compound & case & theory & remark & binding energy (positive if bound) relative to interstitial H 5.1 Å into the GaN (Fermi level at mid-gap of GaN) [eV] & binding energy (positive if bound) relative to interstitial H 5.1 Å into the GaN (Fermi level at the CBM of GaN) [eV] \\
\hline
an N dangling bond (backed by three Ga) with added H near the interface of HfO2 on GaN(0001) & 1.3 Å into the GaN from interface 2, the N face, (000-1), of GaN against HfO2 & hybrid DFT (HSE06) & one site in one model; a lower structure may be missing; not checked against measurements & 2.60 & 2.26 \\